Computed values

We ran r2SCAN on r2SCAN+rVV10 geometries on a surface Si atom (bonded to 3 N, and to F of the adsorbate; 0.2 Å below the adsorbate-free surface's top heavy atom; one of 2 alike) beside reacted XeF2 (split into Xe (on Si) and 2 × F (on Si)) on beta-Si3N4 (0001) (clean surface) (θ = 0.67 nm⁻²) (remark: the surface is metastable, as it has a lower form; other products may be lower) and found that its Bader atomic charge q(Si) in the electronic ground state is 3.12 e and its Bader charge on Si in the core-hole state, including the charge of the hole is 3.15 e.